Computed values

- rhombohedral Ba₂BiSbO₆: SCAN+rVV10 enthalpy of formation -2.31 eV/atom